Simulation summary

At the r²SCAN level, InGa6Sn2 [C2/m] shows an In 5s electron count per atom (filled states) of 1.2, a centre of gravity of the occupied In 5s states with respect to the Fermi energy of -4.71 eV, an In 5p electron count per atom (filled states) of 1.5, a centre of gravity of the occupied In 5p states with respect to the Fermi energy of -4.15 eV, a Ga 4s electron count per atom (filled states) of 1.2 and a centre of gravity of the occupied Ga 4s states with respect to the Fermi energy of -6.10 eV.

In the lab, BaCu2SnS4 (trigonal, P31) shows a density of 4.574 g/cm³ (single crystal, calculated from X-ray cell). According to r²SCAN, BaCu2SnS4 [C2] has a formation energy relative to the convex hull of 29 meV/atom, an atomization energy per atom of 4.05 eV/atom, a mass density of 4.39 g/cc and a ΔE_f with SOC of -0.937 eV/atom.

At the HSE level, MgAl2Br8 [C2/c] shows a computed direct band gap of 5.22 eV and a computed energy gap including spin-orbit interaction of 5.13 eV.

At the r²SCAN level, Lu5Ir3 [No. 193] shows an electronic density of states N(E_F) with SO coupling of 0.46 per eV per atom and a cohesive energy E_c including the spin-orbit interaction of 5.89 eV/atom.

At the r²SCAN level, NdB6 [No. 221] shows a V_zz(Nd) of 0.00 ×10²¹ V/m², a V_zz(B) of -1.09 ×10²¹ V/m², a B-site field-gradient asymmetry parameter of 0.00, an abs(C_Q) for B of 1.07 MHz and a highest B NQR frequency of 0.537 MHz.

According to r2SCAN+rVV10, CoIrBi6 [No. 12] has a V_zz(Co) of 0.82 ×10²¹ V/m², a Co-site field-gradient asymmetry parameter of 0.91, an abs(C_Q) for Co of 8.34 MHz and a highest Co NQR frequency of 1.63 MHz.

At the r2SCAN+U level, Ba3PaPu2O9 [No. 12] shows a Ba 5p electron count per atom (filled states) of 5.9, a centroid of the occupied Ba 5p PDOS (E_VBM = 0) of -13.85 eV, a Pa 6d electron count per atom (filled states) of 1.7, a centroid of the occupied Pa 6d PDOS (E_VBM = 0) of -5.39 eV, a Pa 5f electron count per atom (filled states) of 1.5 and a centroid of the occupied Pa 5f PDOS (E_VBM = 0) of -4.17 eV.

According to r2SCAN+U, Ca2FeNb2O8 [No. 15] has an effective hole mass along the crystallographic c axis of 16 m0 and a hole effective mass along the b axis of 22 m0.

At the r2SCAN shifted to the HSE06 gap level, AgBiGe2O6 [No. 15] shows a refractive index at 589 nm in a direction 5° from the a axis of 2.04, a refractive index at 589 nm nearly normal to the ab plane of 2.05 and a refractive index n_b at 589 nm of 2.07.

According to r2SCAN with spin–orbit coupling, RbAg2PO4 [No. 121] has a magnitude of the valence-band spin splitting of 0.00 meV and a spin splitting of the conduction band of 0.00 meV.

According to r²SCAN, MgHfIr2 [No. 123] has an average atomic basin volume of magnesium from Bader analysis of 4.9 Å3, an average atomic basin volume of hafnium from Bader analysis of 11.8 Å3 and an average atomic basin volume of iridium from Bader analysis of 23.6 Å3.

At the r²SCAN level, V7Mo2 [No. 12] shows a V/N of 13.8 Å3/atom.

According to r²SCAN, YZrIr [Pnma] has a shortest Zr–Ir distance of 2.63 Å and a shortest Y–Ir distance of 2.85 Å.

At the r²SCAN level, Mg2In5Bi [Pbam] shows a density of states at the Fermi level of 0.43 per eV per atom.

According to r²SCAN, Mg2RhIr2Zn5 [No. 127] has an ε_1 at 633 nm of 1.7 and an imaginary permittivity ε″ at 633 nm of 14.

At the r²SCAN level, KBa4B3N6 [Im-3m] shows a ΔH_f of -1.15 eV/atom.

According to r²SCAN, Ca3Ir8B6 [No. 69] has an electronic density of states N(E_F) with SO coupling of 0.19 per eV per atom and a cohesive energy E_c including the spin-orbit interaction of 6.24 eV/atom.

At the r²SCAN level, RhZn3 [No. 139] shows a V/N of 13.5 Å3/atom.

At the r²SCAN level, Ni3Zn [No. 59] shows a ħω_p of 5.11 eV, a root-mean-square Fermi velocity of 3.41 ×10⁵ m/s, an interconnect figure of merit ρλ of 9.05 ×10⁻¹⁶ Ω m², a minimum unscreened plasma frequency of 4.66 eV, a largest intraband plasma frequency of 5.51 eV and a best-axis ρλ of 7.74 ×10⁻¹⁶ Ω m².

According to r²SCAN, Y5Rh2Ag [No. 140] has an average Bader charge of Y of 1.38 e, an average Bader charge of Rh of -2.38 e and an average Bader charge of Ag of -2.13 e.

According to r²SCAN, TiNb2Zn [P4mm] has a spectral extent of optical hyperbolicity of 0.00 eV and a mean imaginary part of the interband dielectric function from 800 to 2500 nm of 48.

At the r2SCAN+U level, NaLiMnCl6 [P312] shows a ΔH_f of -1.46 eV/atom.

At the r2SCAN+rVV10 level, C23H32O6 [No. 1] shows an energy spacing of the two uppermost valence bands of 0.10 eV.

At the HSE level, La2Ni3PdAs4 [No. 115] shows a computed band gap of 0.00 eV.